At the ωB97M-V//ωB97X-D3(BJ) level, the gas-phase dissociative ionization e⁻ + CrO2(OiPr)2 → CrO(OiPr)2 + O⁺ + 2 e⁻ (remark: not checked against measurements; the double hybrid and the other functionals disagree) shows a thermodynamic energy threshold E_thr at 0 K of 17.83 eV. According to HISS, V_P near the interface of Al2O3 with the In-terminated (001) face of InP (2.0 Å into the InP from interface 1, the upper cation-terminated (001) face of InP against Al2O3, at a site bonded to 4 In) (remark: one site in one model; a metastable level in HSE06; the same calculation in HSE06 missed its lab check) has a Fermi level position above the InP VBM where the stable charge state changes between +3 and +2 of 0.73 eV. According to LAK on r2SCAN geometries, an O atom (neighbours Ga at 1.92 Å (which has 4 O), Ga at 1.92 Å (4 O), Zn at 2.14 Å (4 O), Zn at 2.15 Å (5 O); 5.27 Å from the defect) at an O vacancy holding one H (charge 0; as H on metal; the missing O was bonded to 2 Ga and 1 Zn; nearest metals Ga at 1.9 Å, Ga at 2.0 Å, Zn at 3.4 Å, Ga at 3.7 Å and Ga at 3.7 Å) in gallium zinc oxide (amorphous, 1 Ga per 1 Zn) (remark: a learned potential made the glass; this form is never the stable one in HSE06) has a s-like net spin within the atom's PAW radius of 0.008 electrons and a l = 1 projected spin population in the atom's PAW augmentation sphere of 0.042 electrons. According to RPBE//r2SCAN+rVV10, the reaction HCl(g) → HCl(surface, split or whole) on HCl-loaded (1.0 per nm²) GaN(10-10) with one OH bound to each top Ga and one H bound to each top N (0.99 nm² cell) (remark: not checked against measurements; a rebuilt layer, which a real surface needn't reach) has an average reaction energy from zero to this coverage of -1.16 eV. According to RPBE on rescaled r2SCAN geometries, a free-standing 1.17 nm thick (110) film of Nb [Im-3m, cubic] (5 atomic layers, with 6.4 F atoms/nm² adsorbed in an ordered layer on the top face) (remark: this method missed its lab check on elements' work functions) has an electron work function W, mean of the top and bottom sides of 4.36 eV. According to r2SCAN+rVV10, the band of the rock of CH3 bonded to In (the 3rd highest in wavenumber of 3 such; 2 modes per cell) at the reacting site after the step InMe3 → InMe2* + Me* on pristine Rh(111) (1.0 nm² cell) (remark: not checked against measurements; the product may have lower forms) has an infrared intensity I⊥ (per cell, field perpendicular to the surface plane) of 0.6 km/mol. At the B3LYP-D4/C-PCM level, the first intermediate in the aqueous cleavage of the Ge-Si bond of GeH2(SiH3)-SiH3 (a cluster model of SiGe) by F⁻ (6 further explicit waters, etchant at 1 mol/L, direct path with no adduct; at this point: with the bond broken and a new group on the center) shows a Ge-Si bond distance (bond to the leaving group) of 3.491 Å, a Ge–F bond distance (new bond) of 1.872 Å and a ∠(new bond, bond to LG) of 161 deg. At the PBEsol ΔSCF on r2SCAN+rVV10 geometries level, an O atom (bonded to C and Al, and to Hf of the surface) of intact adsorbed AlMe2(OiPr) on bare m-HfO2(001) surface (coverage 0.95 per nm²) (remark: not checked against measurements; the surface is metastable, as it has a lower form; at best metastable, as a reacted form is lower; a bond of the surface opens) shows an O 1s BE shift (ref. O bound to C and Al in DMAI vapor) of 0.71 eV. At the HSE06 on r2SCAN geometries level, Ga on As's site at the As core of the perfect 60° dislocation in GaAs [F-43m] (Burgers vector 1/2⟨110⟩, line along ⟨110⟩, glide plane (111), core structure: glide set, with a 5/7 ring and a single period, one defect per 16.0 Å of line) (remark: not checked against measurements) shows a most stable charge state at the dislocation core with the Fermi level at mid-gap of 0.00 e, a thermodynamically stable defect charge state in bulk, midgap Fermi level of -1 e, a charge transition level ε(+2/+1) at the dislocation core, relative to the bulk VBM of 0.51 eV, a charge transition level ε(+1/0) at the dislocation core, relative to the bulk VBM of 0.67 eV, a bulk defect level (+1/0) above Ev of 0.13 eV and a bulk defect level (0/-1) above Ev of 0.33 eV. According to transition-state theory on r2SCAN+rVV10, a single adatom of Au on a one-layer-thick MoTe2 sheet (remark: this method missed its lab check on barriers) has a jump rate per path along the easiest diffusion direction at 25 °C of 4.2e+09 s⁻¹, a jump rate per path along the easiest diffusion direction at 100 °C of 1.4e+10 s⁻¹ and a jump rate per path along the easiest diffusion direction at 250 °C of 5.4e+10 s⁻¹. According to RPBE on r2SCAN geometries, Mo-site vanadium in Mo2C [Pbcn, orthorhombic] (rich limits set by the pure elements or spontaneous vacancies, ignoring other compounds) (remark: not checked against measurements) has a heat of solution of bulk vanadium at the Mo-rich limit of -0.65 eV and a heat of solution of bulk vanadium at the C-rich limit of -0.92 eV. At the r2SCAN on HSE06 geometries level, Sn-site Mo (MoSn) in rutile SnO2 (charge +1, spin 1/2, about D2h symmetry) shows a total molybdenum spin population of 0.81 electrons, a total oxygen spin population of 0.12 electrons and a total tin spin population of 0.07 electrons. At the DD-PBE0 on HSE06 geometries level, the complex formed by In-site Mg and a P monovacancy (MgIn–VP) in zinc-blende InP [F-43m, cubic] (charge +1, spin 1/2, about C3v symmetry, nucleus: In with 4 P at 2.55 to 2.59 Å, 4.02 Å from the atom with the most spin, mean of 6 alike) (remark: this charge is never the stable one) shows a site spin magnetisation (Voronoi-cell integration) of 0.006 electrons. At the HSE06 on r2SCAN geometries level, an O atom (bonded to 1 In and 2 Ga; 3.90 Å from the defect) at an O vacancy (charge 0; the missing O was bonded to 2 In and 2 Ga; nearest metals In at 1.9 Å, Ga at 1.9 Å, Ga at 2.4 Å, In at 2.4 Å and In at 3.6 Å) in amorphous In-Ga-Zn oxide (In:Ga:Zn = 2:3:1) (remark: such values missed their lab check; a learned potential made the glass) shows a ¹⁷O NMR quadrupolar coupling parameter C_Q of 5.97 MHz. At the HSE06 hybrid DFT level, V_O + F near the Al2O3/GaN(0001) interface (1.1 Å into the amorphous Al2O3 from interface 1, the Ga face, (0001), of GaN against Al2O3) (remark: one site in one model; one charge is only metastable; includes a wider rearrangement of the stack; this method missed its lab check) shows a Fermi level position above the GaN VBM where the stable charge state changes between +1 and 0 of 3.48 eV. At the TASK on r2SCAN+rVV10 geometries level, an orthorhombic (Pca2_1) Hf0.5Zr0.5O2(001) ferroelectric capacitor with N-terminated MoN(0001) electrodes at zero bias (8 cation planes thick, ordered alloy, NiAs-type MoN strained to fit the film, abrupt single-domain model, polarization counted from cubic fluorite) (remark: the same calculation in HSE06 missed its lab check; the electrode is strained by up to 8.1%; an electrode reconstructed) shows a hole barrier height for polarization directed toward the interface of 1.66 eV. According to r2SCAN meta-GGA, Ni at the Σ7 (321)[-111] symmetric tilt grain boundary in bcc Mo (substituting for Mo 1.8 Å from the boundary plane, one solute atom per 0.93 nm²) (remark: this method missed its lab check) has a dopant or impurity segregation energy, bulk Mo substitutional site as zero (negative if trapped) of -1.08 eV. At the DD-PBE0 on HSE06 geometries level, the complex formed by Al-site Ga and Al-site Hf (GaAl–HfAl) in 2H-AlN (charge 0, spin 1/2, about C1 symmetry, nucleus: Hf with 5 N at 2.02 to 2.94 Å, part of the defect and with the most spin) (remark: hardly checked against measurements for such a metal; the orbital term is left out, and may be large; the isotropic part lacks core polarization) shows an isotropic hyperfine coupling constant of ¹⁷⁷Hf of 127 MHz and a ¹⁷⁷Hf dipolar HFC A_dip (A∥ = A_iso + 2A_dip) of 25.5 MHz. According to PBEsol on HSE06 geometries, an interstitial Mn atom (Mn_i) in diamond-cubic Ge [Fd-3m, cubic] (at the measured lattice, charge +1, spin 2, about C3v symmetry, nucleus: Ge with 4 Ge at 2.45 to 2.53 Å and 1 Mn at 2.46 Å, 2.46 Å from the atom with the most spin) has a site spin magnetisation (Voronoi-cell integration) of 0.031 electrons. At the r2SCAN+rVV10 on rescaled rev-vdW-DF2 geometries level, Ni-terminated δ-Ni2Si(100) with Pd substituted for one Ni atom 0.7 Å below the surface (axes b < a < c) (remark: the same calculation in rev-vdW-DF2 missed its lab check on pure metals) shows an energy of segregation from the corresponding site 3.8 Å deep to this site (negative if favorable) of -0.54 eV. According to LAK on r2SCAN geometries, a Ga atom (bonded to 4 O and 1 H; to 4 O without the defect; 1.89 Å from the defect) at interstitial H (charge -1; as H on metal; nearest metals Ga at 1.7 Å, Ga at 1.9 Å, Ga at 2.8 Å, Ga at 3.2 Å and Ga at 3.3 Å) in a-Ga2O3 (remark: such values missed their lab check; a learned potential made the glass; usually not the lowest form at this charge) has a ⁷¹Ga QCC (C_Q) of 11.2 MHz. At the r2SCAN+rVV10//rev-vdW-DF2 level, the elementary reaction MoF6(ads) + SiCl3(ads) → MoF5(ads) + SiCl3F(ads) on Mo/Si-terminated tetr-MoSi2(110) (remark: the same calculation in rev-vdW-DF2 missed its lab check; DFT didn't follow the whole path) shows a ΔE‡ from the separately adsorbed reactants of 0.61 eV. At the r2SCAN+rVV10 level, Pt on P's site in free-standing monolayer phosphorene (remark: depends on the cell's size; the same atoms are lower as another defect; not checked against measurements) shows a formation energy when neutral (from fcc Pt and black P) of 0.86 eV and a formation energy of the neutral defect, with P referenced to the monolayer and other species to their elemental phases of 0.95 eV. At the RPBE ΔSCF on r2SCAN+rVV10 geometries level, an O atom (bonded to C and Si, and to Cu of the surface; one of 2 alike) of intact adsorbed Si(nPr)(OMe)3 on bare Cu(111) (coverage 0.67 per nm²) (remark: not checked against measurements) shows a core-level O 1s binding-energy shift (relative to O bonded to C and Si in gaseous Si(nPr)(OMe)3, after adding the adsorbate-free surface's work function) of -0.34 eV. According to r2SCAN+rVV10, a surface Ti atom (bonded to 6 O; 1.5 Å below the adsorbate-free surface's top heavy atom) beside intact adsorbed SiF4 on hydroxylated anatase TiO2(001) surface (4.7 terminal OH/nm²) (coverage 0.78 per nm²) (remark: the real surface's full reconstruction is left out) has a shortest Ti–O bond length of 1.81 Å and a d_max(Ti–O) of 2.16 Å. According to HISS, H interstitial near the Si3N4–Si(001) interface (0.4 Å into the amorphous Si3N4 from interface 1, bonded to 1 N at charge +1, bonded to 1 Si at charge -1, Fermi level at the VBM of Si, against H2 molecules) (remark: one site in one model; its rebonding leaves an atom further out short of a bond; not checked against measurements) has a formation energy for a defect charge of 0 of 1.31 eV. At the LAK on r2SCAN geometries level, an O atom (bonded to 4 In at 2.10 to 2.29 Å) in indium zinc oxide (amorphous, 5 In per 1 Zn) (defect-free, quenched sample 3) (remark: such values missed their lab check; a learned potential made the glass) shows a ¹⁷O NMR quadrupolar coupling parameter C_Q of 2.44 MHz. At the r2SCAN meta-GGA level, a Zn atom (bonded to 3 O; to 4 O without the defect; 1.90 Å from the defect) at an O vacancy with one H 2.2 Å away (charge -1; as H on metal; the missing O was bonded to 4 Zn; the metals nearest to the vacant site are Zn at 1.6 Å, Zn at 1.6 Å, Zn at 1.9 Å, Zn at 2.3 Å and Zn at 3.4 Å) in indium zinc oxide (amorphous, 1 In per 5 Zn) (remark: such values missed their lab check; a learned potential made the glass; it may ionize in a larger cell; metals trap two of the electrons, and in HSE06 such forms are almost never as stable as charge +1; the sign means little, as η is near 1) shows a C_Q(⁶⁷Zn) of 20.6 MHz and a quadrupole asymmetry parameter η of 0.92. According to r2SCAN+rVV10, the band of the O-H stretch of hydrogen-bonded OH bonded to Si (one mode per cell) at the reacting site after the step Hf-O-H* + SiMe3(NMe2) → Hf-O-SiMe3* + HNMe2 (earlier: HfCl4 binds at O-H and loses Cl as HCl, then H2O replaces the grafted group's Cl with OH, releasing HCl (three times)) on α-cristobalite SiO2(101) with 4.9 single silanols per nm² (1.6 nm² cell) (remark: such values missed their lab check in r2SCAN+rVV10; the product may have lower forms) has a harmonic wavenumber of 3429 cm⁻¹ and a harmonic wavenumber after deuteration (H → D) of 2503 cm⁻¹. At the RPBE//rev-vdW-DF2 level, the reaction TaCp(CO)3* → Ta(CO)3* + (Cp)* on N-terminated ε-TaN(10-11) (remark: this method puts whole depositions too far uphill) shows a surface reaction energy ΔE, each adsorbate in its own cell of -0.13 eV. At the r2SCAN on r2SCAN+rVV10 geometries level, the reaction Ta-N + H2S → Ta-SH + H-N of one molecule with one Ta-N bond in Ta3N5 (amorphous) (lowest found in a search over such bonds) (remark: the same calculation in r2SCAN+rVV10 missed its lab check on reaction energies; a learned potential made the glass; the search is unsure in glasses with a metal; the attacked bond doesn't fully break) shows an energy of the product minus that of the free molecule plus the empty glass of 0.13 eV. At the r2SCAN+rVV10 level, the reaction Si-O + CH3OH → Si-OCH3 + H-O of one molecule with one Si-O bond in amorphous Zn2SiO4 (at one 1.66 Å bond picked for a low transition state and for a low product, with the attacked Si bonded to 4 O, and the leaving O to 1 Si and 2 Zn at angles of 125° and 130° to the bond, at the transition state) (remark: a learned potential made the glass; other bonds change too; the highest of 2 saddles) shows an imaginary frequency (rest of the glass fixed) of 172 cm⁻¹, a Si···O separation of the attacked centre and the leaving atom of 1.79 Å, a distance of the molecule's oxygen atom from the attacked silicon atom of 2.20 Å, an O–H distance (O from the molecule, H the transferred atom) of 1.52 Å and an internuclear distance r from the migrating H to the leaving-group O of 1.02 Å.